Calculated properties

ZrSe2Br2 [C2/m] | r2SCAN+rVV10 | calculated smallest direct gap 1.482 eV
trititanium tetranitride [Pnma] | HSE06 | calculated smallest direct gap 0.998 eV
CsRbBr2F2 [I4mm] | LDA | calculated smallest direct gap 2.263 eV
ordered Ga0.5Al0.5Sb [R3m] | vdW-DF-cx (remark: doubtful: the gap is so narrow that the bands may be crossed or inverted) | calculated smallest direct gap 0.671 eV
HfZrPtS6 [Cm] | HSE06 | calculated smallest direct gap 1.929 eV
barium zinc oxide [P3121], -2.4% uniaxial deformation along [0001] | EV93 | calculated smallest direct gap 2.976 eV
Ba2SrPbSe4 [P2/m], (001) plane strained biaxially by +0.75% | B3PW91 | calculated smallest direct gap 3.352 eV
Al2AsSb [I-42d], +2.4% biaxial strain in the (001) plane, other dimensions held | HSE06 | calculated smallest direct gap 1.781 eV
K2PbGeBr6 [R3], external pressure of 6 GPa | HSE06 | calculated smallest direct gap 3.413 eV
CdHg3TeSe3 [Cm] | TASK | calculated smallest direct gap 0.331 eV
Cs2KRbPt2C4 [Cm] | HSE06 | calculated smallest direct gap 1.912 eV
lithium azide [R-3m] | DD-PBE0 | calculated smallest direct gap 7.376 eV
In2Al3N5 [R-3m] | HSE06 | calculated smallest direct gap 3.623 eV
AsSCl [P63mc] | LC-ωPBE | calculated smallest direct gap 6.268 eV
Al5PAsSb3 [R3m] | HSE06 | calculated smallest direct gap 1.038 eV | hole mass (harmonic mean over directions) 0.239 m_e
Li2Ga2Se3Te [C2], (010) plane strained biaxially by +2% | PBEsol | calculated smallest direct gap 1.902 eV
Hf2Zr2S3Se5 [P3m1], (0001) plane strained biaxially by +3% | r2SCAN+SOC | calculated smallest direct gap 1.261 eV
ScInN2 [P4/nmm] | HSE06 | calculated smallest direct gap 1.692 eV
LuHAt2 [P63/mmc] | DD-RSH-CAM | calculated smallest direct gap 3.849 eV
AgAlSnS4 [I-4] | HSE06 | calculated smallest direct gap 2.925 eV
CdSn2I6 [C2/m], +1% uniaxial deformation along [100] | HSE06 | calculated smallest direct gap 2.583 eV
Ca4ClF7 [Pm] | r2SCAN | calculated smallest direct gap 6.649 eV
Cd2Ge2AsP3 [C2] | HSE06 | calculated smallest direct gap 1.344 eV
half-Heusler ZrRhSb, (110) plane strained biaxially by +1.5%, remaining dimensions unchanged | HSE06 | calculated smallest direct gap 2.356 eV
MgZnK2F6 [Fm-3m], at the lattice parameters of MgZnTl2F6 | r2SCAN | calculated smallest direct gap 6.293 eV
Sb4Se4BrCl3 [P3m1] | evGW@r2SCAN | calculated smallest direct gap 1.617 eV
RbK2InCl4 [P2/m], (001) plane strained biaxially by +1.5%, remaining dimensions unchanged | r2SCAN | calculated smallest direct gap 3.896 eV
TlInCl3 [R3], +1.5% biaxial strain in the (0001) plane, other dimensions held | WC | calculated smallest direct gap 2.330 eV
Cd3Zn2STe4 [Cm], (010) plane strained biaxially by -3.6%, remaining dimensions unchanged | HSE06 | calculated smallest direct gap 1.884 eV | energy relative to the unstrained cell 28.34 meV/atom | mean in-plane stress, positive in tension -4.436 GPa
Pb5ZnS6 [P-3m1] | HSE12 | calculated smallest direct gap 1.034 eV
Rb2MgHgF6 [Fm-3m] | r2SCAN | calculated smallest direct gap 3.726 eV
Cs2GeCl2I2 [I4/mmm], on the lattice of Cs2SnCl2I2 | PBEsol | calculated smallest direct gap 1.626 eV